DFT results

Formula  Symmetry  System  Theory  Remark  Result
Ni6Ga4AlTl  I4/mmm  -  GGA-PBEsol  -  elastic stiffness coefficient c33 220.2 GPa; elastic stiffness coefficient c44 52.74 GPa; Voigt-Reuss-Hill Poisson ratio ν_VRH 0.367; longitudinal sound velocity vl (polycrystalline) 4.864 km s⁻¹; transverse wave speed cT in a polycrystalline solid 2.227 km s⁻¹; elastic-constant Debye temperature TD 321.5 K
Zr3MoAu2  P4/mmm  -  PET-OMat-S (machine-learned potential)  -  Hill shear modulus 35.76 GPa; VRH Young's modulus 98.36 GPa; elastic stiffness coefficient c11 178.9 GPa; elastic stiffness coefficient c12 111.2 GPa; elastic stiffness coefficient c13 109.4 GPa; elastic stiffness coefficient c33 166.8 GPa
MgTiPtCu  F-43m  -  PET-OMat-S (machine-learned potential)  without LO-TO splitting  highest-frequency Γ mode without LO–TO splitting 295 1/cm
SiBiS3  P-31m  -  PET-OMAD-S+D3(BJ) (machine-learned potential)  -  atomic volume 22.4 Å3/atom
TaNi2Si2  I4/mmm  on the lattice of HfNi2Si2  r²SCAN  without LO-TO splitting  highest-frequency Γ mode without LO–TO splitting 531 1/cm
IrCu3  P63/mmc  -  LAK  -  atomic volume 12.9 Å3/atom
CsVOBr4  C2  -  GGA-PBEsol  -  atomic volume 30.6 Å3/atom
Sc2TiSe4  Cmmm  -  LDA  -  density of states N(E) averaged over approximately EF ± 0.2 eV 0.709 states/eV per atom
HfNbSi2C4  P3m1  biaxially strained by -0.75% in the (0001) plane  GGA-PBEsol  -  density of states N(E) averaged over approximately EF ± 0.2 eV 0.384 states/eV per atom; energy relative to the unstrained structure 1.562 meV atom⁻¹; average in-plane normal stress (+ tensile, − compressive) -2.651 GPa
double perovskite Sr2AlTaO6  -  -  LDA  -  calculated direct band gap 3.659 eV
Rh3Cd2Sb  P-3m1  lattice parameters set to Rh3Zn2Sb values  vdW-DF-cx  -  density of states N(E) averaged over approximately EF ± 0.2 eV 0.583 states/eV per atom
Sc2SeS2  Fdd2  -  GGA-PBEsol  doubtful  static dielectric constant κ 23.0